Calculated properties

* GaN, H in an interstitial position, -1 charge state, 1 × 10²⁰ defects per cm³, excluding scattering by free carriers, isotropic average: r2SCAN + T-matrix and Boltzmann transport (remark: this method missed its lab check on dopants that give free carriers; the defect's scattering is probably a little low) lattice thermal conductivity at 300 K (with only the defect's force-constant change, as if it had no mass) 159 W/(m K)
* reaction NH$_3$* + Br* → NH$_2$* + HBr* on Al-terminated γ-TiAl(110): harmonic transition-state theory on rev-vdW-DF2 (remark: this method missed its lab check on barriers; a lower minimum lies just before the saddle) log10 of the forward rate constant in s⁻¹ (200 °C, per site at unit coverages) -2.1, log10 of the forward rate constant in s⁻¹ (300 °C, per site at unit coverages) 0.4, log10 of the forward rate constant in s⁻¹ (400 °C, per site at unit coverages) 2.1
* amorphous In-Zn oxide (In:Zn = 1:3), In atom (bonded to 5 O at 2.11 to 2.22 Å), defect-free, quenched sample 1: r2SCAN (remark: such values missed their lab check, which had only other elements; a learned potential made the glass) quadrupole coupling C_Q of ¹¹⁵In 232 MHz, field-gradient asymmetry η 0.68
* single Mo_ad on Mo-substituted Cu(100) (top-layer Mo atomic fraction 0.25): transition-state theory on r2SCAN+rVV10 with PBEsol's prefactor (remark: not checked against measurements; the added element's arrangement is assumed) rate per path of hopping in the easiest direction (25 °C) 1.9e-06 s⁻¹, rate per path of hopping in the easiest direction (100 °C) 0.010 s⁻¹, rate per path of hopping in the easiest direction (250 °C) 180 s⁻¹, rate per path of hopping in the easiest direction (400 °C) 40000 s⁻¹
* alpha-Al$_2$O$_3$, Fe-for-Al substitution, charge +2, spin 3/2, about C3 symmetry, nucleus: Al with 6 O at 1.85 to 1.95 Å, 3.3 Å from the atom with the most spin, mean of 3 alike: PBEsol on HSE06 geometries quadrupole coupling eQVzz/h of ²⁷Al 3.39 MHz, net spin on the atom (in its Voronoi cell) 0.003 electrons
* silver subfluoride (Ag2F) (P-3m1), r2SCAN structure: HSE06 + Boltzmann transport with a constant mean free path (remark: the same calculation in r2SCAN missed its lab check; so anisotropic that a polycrystal's value can lie far from the mean) apparent carrier density from the size of the mean Hall coefficient at 295 K 3.20 ×10²² cm⁻³, Hall mobility at 295 K per nm of mean free path 0.821 cm²/(V s)
* CCHCHCC adsorbed on the Ir(211) surface: RPBE//rev-vdW-DF2 (remark: the same calculation in rev-vdW-DF2 missed its lab check) formation energy (against CH4(g) and H2(g)) 6.72 eV
* the gas-phase reaction GaCl2(OiPr) → GaHCl2 + Me2CO: ωB97M(2)//PBE0-D3(BJ) (remark: not checked against measurements) reaction enthalpy at 298 K 95.8 kJ/mol
* gas-phase dissociation Ta(iPr)Cl4⁻ → Ta(iPr)Cl3⁻ + Cl: ωB97M-V//ωB97X-D3(BJ) (remark: not checked against measurements) dissociation energy at 0 K 4.61 eV
* 180° wall between polar domains on the (21-30) plane of wurtzite CuI, stepped IDB* (a kink each 2½ cells), propagating through movement of those kinks: LDA on r2SCAN+rVV10 geometries (remark: not checked against measurements; a lower form on the path isn't counted) wall energy 19.1 mJ/m², barrier for the whole wall to move one step 54.9 mJ/m²
* HfO$_2$ (polar orthorhombic, No. 29) doped with Sc on 12.5% of cation sites and F on 6.25% of anion sites, σ = 0, single SQS configuration, Hf$_{28}$Sc$_4$O$_{60}$F$_4$: r2SCAN+rVV10 mean Bader charge of Sc 2.14 e, mean Bader charge of Hf 2.73 e, mean Bader charge of O -1.36 e, mean Bader charge of F -0.82 e
* polar orthorhombic (Pca21) Hf0.5Zr0.5O2 with Y on 3.12% of the cation sites and H on 1.56% of the anion sites, stress-free, one quasi-random Zr16Hf15YO63H cell, single domain, axis 1 the long one and 3 along the polarization as counted from fluorite: PBEsol (remark: not checked against measurements) elastic constant C44 84 GPa, elastic constant C55 85 GPa, elastic constant C66 122 GPa
* Hf$_{0.5}$Zr$_{0.5}$O$_2$:Mg (Pca2₁, 3.12% cation-site substitution, 1.56% of O sites vacant for charge balance), (111) film, equibiaxial strain -2%, one SQS realization (Zr$_{16}$Hf$_{15}$MgO$_{63}$), lowest unconstrained path found for polarization switching in 32 f.u.: r2SCAN+rVV10 (remark: not checked against measurements) switching barrier 27.2 meV per formula unit
* bare Rh(111) surface, reaction NMe2* + H* → HNMe2 (ligand's removal by adsorbed hydrogen; following HNMe2 → NMe2* + H*), surface supercell of 0.99 nm²: r2SCAN+rVV10 (remark: r2SCAN+rVV10's magnetism here may be an artefact) Bader charge of the reacting N atom at the transition state -0.99 e, Bader charge of the reacting H atom at the transition state 0.03 e
* anatase TiO2 (I41/amd), Al on Ti's site next to N on O's site, in its lowest form at each charge: HSE06 (remark: the pair may not be bound; the supercell may bias an open shell's anisotropy; not checked against measurements) transition level above the valence band top at a hydrostatic volume change of -1.5% (+1/-2) 2.351 eV, transition level above the valence band top at -2% biaxial strain in the (001) plane (+1/-2) 2.521 eV, transition level above the valence band top at -1% strain under uniaxial stress along [100] in the most favourable orientation (+1/-2) 2.448 eV
* wurtzite GaN alloyed with B at 8.33% of the cation sites, (0001) film, in-plane biaxial strain -3%, a single quasi-random Ga$_{44}$B$_4$N$_{48}$ configuration: r2SCAN (remark: not checked against measurements; functionals disagree widely) electromechanical coupling kt² 0.0 %
* isolated neutral As–Hg atom pair, lowest state found, referenced to the free atoms: scalar-relativistic Hartree-Fock (remark: not checked against measurements) interaction energy (1.4 Å apart) 38.49 eV, interaction energy (1.5 Å apart) 25.59 eV, interaction energy (1.6 Å apart) 17.20 eV, interaction energy (1.8 Å apart) 8.069 eV, interaction energy (2 Å apart) 3.875 eV, interaction energy (2.2 Å apart) 1.841 eV
* the aqueous cleavage of the Ge-Si bond of Ge(OH)2F-SiH3 (a cluster model of SiGe) by OH⁻, 3 further explicit waters, etchant at 1 mol/L, an alternative to the lowest path found, associative path: ωB97M-V/C-PCM//B3LYP-D4 (remark: this method missed its lab check; ωB97M-V's barriers for Ge and SiGe are far above those from measured etch rates) Gibbs energy barrier at 25 °C (largest rise from the reactants or any minimum reached first) 110.9 kJ/mol
* alpha-quartz SiO2 (P3221), Fe on Si's site, charge +1, spin 3/2, about C2 symmetry, nucleus: Fe with 4 O at 1.69 Å, part of the defect and with the most spin: PBEsol on HSE06 geometries (remark: transition-metal guests' couplings missed their lab check; the orbital term is left out, and may be large) isotropic ⁵⁷Fe hyperfine coupling a -12.6 MHz, axial ⁵⁷Fe hyperfine coupling b (A∥ = a + 2b) -4.01 MHz
* Be$_2$Nb (Fd-3m, #227), relaxed using the r2SCAN functional: r2SCAN with spin–orbit coupling ballistic conductance per area (across the (001) plane) 0.386 ×10¹⁵ S/m², ballistic conductance per area (across the (110) plane) 0.392 ×10¹⁵ S/m², ballistic conductance per area (across the (111) plane) 0.390 ×10¹⁵ S/m²
* amorphous In-Ga-Zn oxide (In:Ga:Zn = 4:2:3), Zn atom (bonded to 4 O; 3.86 Å from the defect) at an O vacancy holding one H (charge +1; as H on metal; the missing O was bonded to 3 In and 1 Zn; nearest metals In at 1.9 Å, Zn at 2.0 Å, In at 2.5 Å, In at 3.1 Å and Zn at 3.5 Å): HSE06 on r2SCAN geometries (remark: such values missed their lab check; a learned potential made the glass) quadrupole coupling C_Q of ⁶⁷Zn 34.9 MHz
* the aqueous reaction H2O2 + Si(GeH3)2(OSiH3)2 → H2O + Si(GeH3)(OGeH3)(OSiH3)2, undissociated molecules at 1 mol/L in pure water, no explicit solvent: ωB97M-V/C-PCM//B3LYP-D4 (remark: checked against only a few measurements) Gibbs energy of reaction at 25 °C -470.0 kJ/mol
* TiN(111), with a full layer of O in the places of the next N, and H on one O in three, C atom (in C4H8O; bonded to 3 H and C) of reacted butanal (turned into C4H9O2 (with OH from the slab, on Ti)), coverage 1.08 per nm²: r2SCAN on r2SCAN+rVV10 geometries (remark: an idealized termination; other products may be lower) Bader charge of C (ground state) -0.04 e
* isolated neutral Ar–Y atom pair, lowest electronic state found, unrestricted calculation: scalar-relativistic r2SCAN expectation value of S² (1.2 Å apart) 3.76, expectation value of S² (1.3 Å apart) 0.76, expectation value of S² (1.4 Å apart) 0.76, expectation value of S² (1.5 Å apart) 0.76, expectation value of S² (1.6 Å apart) 0.76, expectation value of S² (1.8 Å apart) 0.78